DFT results

formula	space group	functional	D(E) averaged from about 0.4 eV below to about 0.4 eV above EF [states/eV per atom]
Nb3Mo2Cu intermetallic	Cmmm, orthorhombic	GGA-PBEsol	0.782